First-principles data

[EV93] CaVAs2O8 in C2/m, (100) surface, 12.0 Å film: highest spin magnetic moment among all atomic sites = 0.172 Bohr magnetons